Task: estimate the GGA-PBE result for orthorhombic NiFe7 (Cmmm, #65).
Answer: density 8.194 g/cm³, mean distance to the nearest neighbour 2.450 Å, lattice constant a 2.849 Å, lattice constant b 3.997 Å, lattice constant c 16.00 Å and mean distance from the Ni site to its 8 nearest neighbours 2.452 Å